First-principles data

compound & space group & case & theory & remark & result \\
\hline
symmetric Σ9 (221)[1-10] tilt boundary with P-for-Al substitution in NiAl (CsCl prototype) & - & GB solute coverage = 1.35 atoms nm⁻² & r²SCAN & a lower structure may exist & shortest P-Ni distance 2.20 Å; shortest P-Al distance 2.55 Å; Bader charge of the P solute -0.85 e; expansion normal to the boundary, relative to the clean one -0.03 Å \\
nickel monosilicide & Pnma & P at a vacancy trap on the Ni sublattice, 5 Ni and 3 Si around P, with one Si hop giving V_Si + Si_Ni & r²SCAN & - & shortest P-Ni distance 2.19 Å; shortest P-Si distance 2.31 Å; distance of P from the nearest ideal Si site (a vacated one) 0.16 Å \\